| compound | symmetry | system | method | net magnetization [μ_B/atom] |
|---|---|---|---|---|
| ferrite (Fe) | - | (111) slab, 4.9-Å-thick slab | DFT-PBE | 2.7 |
| KNdTe2 | R-3m | - | r2SCAN+D4 | 0.8 |
| CuAuPtCo(110) slab | Pmm2 | 4.4-Å-thick slab | DFT-PBEsol | 0.6 |
| O'3-NiNaO₂(100) slab | - | 7.5-Å-thick slab | HSE03 | 0.2 |